Within r²SCAN, Ti (P6/mmm, #191) is found to have an electronic density of states near the Fermi level (within about 0.4 eV) of 1.025 states/eV per atom.
Cu substituting for Ni (site 2 of 3) in Y2Ni4ZnGe3 (C222) (1 in 12) was studied in PBEsol, where its electronic density of states near the Fermi level (within about 0.4 eV) equals 0.629 states/eV per atom.
the Co₃GaMg₂ (101̄0) surface (P6₃/mmc, #194) (4.2 Å slab) was studied in PBEsol, where its mean nearest-neighbour (NN) spacing equals 2.389 Å, its vertical distance between the film's topmost and bottommost nuclei equals 3.013 Å and its minimum interatomic distance equals 2.176 Å.
Mg5PdIn2 (I4/mmm) was studied in HSE06, where its calculated E_g equals 0.00 eV.
Within PBEsol, a neutral vacancy on the Zn sublattice (VZn) (next to 4 Se) in CdS₂Se₂Zn₃ (P4̄m2, #115) (periodic cell with 32 atoms) is found to have a calculated largest E_g near the Fermi energy of 1.243 eV and a calculated occupied-unoccupied gap of 0.000 eV.
Within PBEsol, an Al-for-Si substitution (AlSi) in Ag₂GeSiSr (I4mm, #107) (substitution level 1/5) is found to have an electronic density of states near the Fermi level (within about 0.4 eV) of 0.341 states/eV per atom.
Within MS-PBEl, an Al-for-Ni substitution (AlNi) in K2NiF4-type F₄NiRb₂ (substitution level 1/4) is found to have a calculated largest E_g near the Fermi energy of 1.876 eV and a calculated occupied-unoccupied gap of 0.000 eV.
The (001) surface of wolframite-type MgWO4 (P2/c) (4.9 Å film) was studied in LAK, where its E_vac − E_VBM equals 8.19 eV.
Au substituting for Pd in Ta3Pd2 (I4/mmm) (25% Au) was studied in r2SCAN+SOC, where its electronic density of states near the Fermi level (within about 0.4 eV) equals 0.679 states/eV per atom.
Within evGW0@r2SCAN, SnGe3Se2Te2 (Cm) (remark: doubtful: the k-points may have missed a band edge, or a crossing of bands) is found to have a calculated E_g of 0.34 eV.
Within LAK, CdGeS₄Tl₂ (I4̄2m, #121) is found to have a calculated E_g of 1.65 eV.
A two-dimensional (2D) nanosheet of I₄MgV (P2/m, #10) (1 ML) was studied in LDA, where its E_vac − E_VBM equals 4.73 eV.